DFT results

zinc-blende InP [F-43m], interstitial Na, charge +1 by DFT (PBEsol) -> Na-P bond length (4 nearest P atoms) 2.62 Å, Na–P stretching force constant for the 4 nearest P neighbors 2.9 eV/Å², Na-In bond length (6 nearest In atoms) 3.06 Å, Na–In stretching force constant for the 6 nearest In neighbors 1.4 eV/Å²